{"formula": "orthorhombic lanthanum titanium trioxide", "case": "Cd-for-La substitution, 25% Cd doping", "xc": "DFT-r2SCAN", "density of states N(E) averaged over approximately E_F ± 0.4 eV [states/eV per atom]": 0.443}
{"formula": "manganese cobalt cadmium silicide (MnCoCdSi)", "sg": "P4mm", "xc": "DFT-PBEsol", "remark": "without LO-TO splitting", "ω_max(Γ) [1/cm]": 385}
{"formula": "yttrium silicide (YSi3)", "sg": "I4/mmm", "case": "In-for-Si substitution (site 2 of 2), 1 out of 24", "xc": "DFT-r2SCAN", "cell length a [Å]": 7.278, "length of lattice vector c [Å]": 10.86, "average distance from the dopant site to its 5 nearest neighbors [Å]": 2.725, "ΔV_atom/V_atom [%]": 1.874}
{"formula": "intermetallic AgCu3Al6", "sg": "P3m1", "case": "Pb-for-Al substitution (site 2 of 6), 1 out of 18", "xc": "optB88-vdW", "remark": "doubtful: it includes the strain energy of another functional's geometry", "ΔE_sub [eV]": 1.1}
{"formula": "intermetallic Hf5Ru4Ni(110) surface", "sg": "P4/mmm", "case": "9.0 Å thick film", "xc": "DFT-r2SCAN", "surface energy γ [J/m^2]": 2.3}
{"formula": "AtLaS", "sg": "R-3m", "case": "Cl-for-S substitution, 1 out of 8", "xc": "r²SCAN+D3(BJ)", "ΔE_sub [eV]": 0.7}
{"formula": "niobium vanadium carbide (NbV2C)", "sg": "Cmcm", "xc": "DFT-r2SCAN", "cell volume per atom [A^3/atom]": 12}
{"formula": "Zn3V2O8", "sg": "Cmce", "case": "W substituting for Zn (site 2 of 2), 1 in 6", "xc": "mBEEF", "total spin magnetic moment of the cell [μ_B]": 4, "maximum spin magnetic moment on a single atom [μ_B]": 1.300}
{"formula": "In3Ga2P5", "sg": "Cm", "case": "Al substituting for In (site 1 of 3), 1 in 9", "xc": "PBEsol+D3(BJ)", "remark": "doubtful: it includes the strain energy of another functional's geometry", "ΔE_sub [eV]": -0.8}
{"formula": "strontium palladium phosphide (Sr2Pd4P3)", "sg": "I-4m2", "case": "(100) surface plane, 6.3 Å thick film", "xc": "DFT-PBEsol", "surface energy γ [J/m^2]": 1.2}
{"formula": "indium aluminum arsenide (In3AlAs4)", "sg": "Pm", "case": "Zn-for-Al substitution (site 1 of 2), 1 out of 4", "xc": "TM", "remark": "doubtful: it includes the strain energy of another functional's geometry", "ΔE_sub [eV]": 1.0}
{"formula": "uranium copper phosphide (UCuP2)", "sg": "I4/mmm", "case": "As-for-P substitution (4-fold site), 25% As doping", "xc": "PBEsol+SOC", "remark": "doubtful", "density of states N(E) averaged over approximately E_F ± 0.4 eV [states/eV per atom]": 1.273, "total spin magnetic moment of the cell [μ_B]": 2.168, "maximum spin magnetic moment on a single atom [μ_B]": 1.074, "magnitude of the largest atomic orbital magnetic moment [μ_B]": 1.357}
{"formula": "Na2SnF6", "sg": "P-31m", "case": "neutral F vacancy, 27-atom cell, from the pure elements", "xc": "DFT-r2SCAN", "E_form [eV]": 5.2}
{"formula": "tin lead cadmium telluride (SnPb2CdTe4)", "sg": "P2/m", "xc": "PET-OMAD-S (machine-learned potential)", "bulk modulus [GPa]": 44}
{"formula": "As2Ga5P2Sb(100) surface", "sg": "C2", "case": "8.9 Å thick film", "xc": "DFT (LDA)", "electron affinity χ [eV]": 4.1}
{"formula": "F3H5Lu8O8", "sg": "R3m", "xc": "DFT-r2SCAN", "cell volume per atom [A^3/atom]": 12}
{"formula": "Sc3RhNi2SiGe2", "sg": "Amm2", "xc": "DFT-r2SCAN", "cell volume per atom [A^3/atom]": 15}
{"formula": "Ca2Pd3Sb", "sg": "P63/mmc", "case": "(10-10) surface, 9.7 Å film", "xc": "r²SCAN+SOC", "computed band-gap energy [eV]": 0.0}
{"formula": "intermetallic Nb3V3CoRh", "sg": "R3", "xc": "DFT-r2SCAN", "ΔE_f [eV atom⁻¹]": -0.2}
{"formula": "calcium nickel germanide (Ca2Ni2Ge)", "case": "(100)-oriented film, ~9 Å thick, indexed on the ordered crystal's axes, outermost Ca replaced by Ba", "xc": "vdW-DF-cx", "electron work function [eV]": 0.5}
{"formula": "Cd3Zn2SSe4", "sg": "R3m", "xc": "MACE-MPA-0+D3(BJ) (machine-learned potential)", "G_Hill [GPa]": 15.15, "Young's modulus (Voigt–Reuss–Hill average) [GPa]": 41.55, "c11 [GPa]": 78.49, "c12 [GPa]": 41.08, "c13 [GPa]": 37.69, "c33 [GPa]": 94.54}
{"formula": "cesium magnesium potassium telluride (CsMgKTe2)", "sg": "C2/m", "xc": "DFT-PBEsol", "average electron effective mass [m₀]": 0.25}
{"formula": "intermetallic Sr2PtPd3", "sg": "R-3m", "case": "Ga-for-Pt substitution, 1 out of 4", "xc": "DFT-PBEsol", "density of states N(E) averaged over approximately E_F ± 0.4 eV [states/eV per atom]": 0.468}
{"formula": "intermetallic Ag3Sn", "sg": "P6_3/mmc", "xc": "DFT (LDA)", "density of states N(E) averaged over approximately E_F ± 0.2 eV [states/eV per atom]": 0.270}